Computed values

rMS-RPBEl run on HfRh2Co (P4/mmm) finished: electronic DOS in a window of about ±0.4 eV centered on the Fermi energy = 0.737 states/eV per atom, near-E_F spin polarization = -23.96 %, largest local magnetic moment (spin contribution) = 2.006 μB